DFT (r2SCAN) run on AgCa4Si4 (space group No. 71) finished: density = 3.07 g/cm³, energy above competing phases = 52 meV/atom, cohesive energy = 3.83 eV/atom, states at Fermi level = 0.35 per eV per atom
an independent-particle absorption spectrum (r2SCAN, shifted to HSE06's gap) run on BS2 (space group No. 14) finished: birefringence at 589 nm = 0.738, refractive index at 589 nm = 2.17, calculated height of the onset of absorption above the band gap = 0.10 eV
r2SCAN+rVV10, from the Fermi surface run on YAsTe (space group No. 139) finished: mean plasma frequency = 4.46 eV
hybrid DFT (HSE06) run on CuSrSb (space group No. 194) finished: calculated band gap = 0.50 eV